Calculated properties

Zn<sub>3</sub>Sn<sub>2</sub>Ge<sub>5</sub>P<sub>6</sub> (space group No. 217) by r2SCAN meta-GGA -> bulk modulus 74 GPa
Li<sub>6</sub>Ca<sub>3</sub>MgP<sub>2</sub>N<sub>8</sub> (space group No. 1), (01-1)-oriented surface by r2SCAN meta-GGA (remark: may be polar) -> surface energy 1.10 J/m²
Bi<sub>2</sub>HgO<sub>2</sub>S<sub>2</sub> (space group No. 115) by r2SCAN meta-GGA -> formation energy -0.80 eV per atom
NaSr<sub>4</sub>GdYAl(BO<sub>3</sub>)<sub>6</sub> (space group No. 1) by r2SCAN0 -> computed band gap 7.85 eV
TlInSb<sub>2</sub> (space group No. 122) by r2SCAN+rVV10 -> density 6.55 g/cm³, energy above competing phases 79 meV/atom, cohesive energy 2.68 eV/atom, states at Fermi level 0.01 per eV per atom
YAl<sub>12</sub> (space group No. 176) by r2SCAN meta-GGA -> formation energy -0.04 eV per atom
Ca4Ta2O9 (space group P-3c1), (0001) surface by r2SCAN meta-GGA -> surface energy 0.86 J/m²
AlSiCN (space group No. 156) by r2SCAN meta-GGA -> formation energy -0.93 eV per atom